1. GaN, phosphorus-boron pair (P_N–B_Ga), charge +1, spin 1/2, about Cs symmetry, nucleus: Ga with 4 N at 1.93 to 2.00 Å, 4.37 Å from the atom with the most spin, mean of 2 alike: r2SCAN on HSE06 geometries (remark: this charge is never the stable one; the isotropic part lacks core polarization; in a test radical the isotropic part was over 25% off the all-electron value) A_iso(⁶⁹Ga) -23.2 MHz, anisotropic part (A∥ − a_iso)/2 of the ⁶⁹Ga hyperfine interaction 2.31 MHz